Simulation summary

formula; symmetry; system; functional; remark; result
MoP; P-6m2, #187; unsupported 0.84-nm-thick nanosheet with (10-10) faces, made, 6 atomic layers, unlike faces with the top one P-terminated, with 9.7 N atoms/nm² adsorbed in an ordered layer on the top face, 300 K, current along [0001], by projection on atomic spheres; r2SCAN; the adsorbed layer is unstable against desorbing as molecules; fraction of the ballistic conductance carried by layer 6 from the top (Mo) 35.3 %
Ir; Fm-3m, #225; unsupported 1.09-nm-thick nanosheet with (110) faces, made, 8 atomic layers, with 9.5 N atoms/nm² adsorbed in an ordered layer on the top face, 300 K, current along [1-10], by projection on atomic spheres; r2SCAN; the adsorbed layer is unstable against desorbing as molecules; "relative contribution of adsorbed nitrogen to the ballistic conductance 1.5 %; layer-resolved ballistic conductance fraction (layer 1 from the top) 11.1 %; layer-resolved ballistic conductance fraction (layer 2 from the top) 12.6 %; layer-resolved ballistic conductance fraction (layer 3 from the top) 13.4 %; layer-resolved ballistic conductance fraction (layer 4 from the top) 10.5 %; layer-resolved ballistic conductance fraction (layer 5 from the top) 10.4 %"